Computed values

When Na2MgZrS4 (P2/m) is calculated with DFT (r2SCAN), the n-type DOS effective mass is 1.1 mₑ, the effective density of states in the conduction band at 300 K is 3.1e+19 per cm³, the CB1–CB2 separation is 1.39 eV, the effective mass (holes) is 1.1 mₑ, the hole density-of-states effective mass is 2.4 mₑ and the 300 K effective density of valence-band states NV is 9.4e+19 per cm³. We ran DFT (r2SCAN) on ErNi2P2 (I4/mmm) and found that its g(EF) is 0.29 per eV per atom. When TiMoAs4 (#8) is calculated with DFT (r2SCAN), the elastic stiffness C44 is 115 GPa, the elastic stiffness C55 is 89.9 GPa, the elastic stiffness C66 is 84.9 GPa, the elastic stiffness C15 is 4.8 GPa, the elastic stiffness C25 is 14.3 GPa and the elastic stiffness C35 is -10.9 GPa. We ran DFT (r2SCAN) on Y2ZnAl3 (#194) and found that its L* is 78, its CIELAB a* is 0.00, its b* is 0.00 and its CIELAB chroma is 1.